{"compound": "In at the coherent Cu(111)–2 ML h-BN interface", "system": "one solute atom per 0.66 nm², matched at 1:1 surface cells, rotated by 0°, BN strained by 0.7% and 0.7%", "method": "r2SCAN+rVV10", "remark": "not checked against measurements; an idealized interface, with no sites tried inside the BN", "free-surface segregation energy of a substitutional solute in copper, segregated to the Cu fracture surface (negative if bound) [eV]": -1.26}